In2CAt2 [No. 164] / HSE06+D3(BJ) / computed bandgap 0.0 eV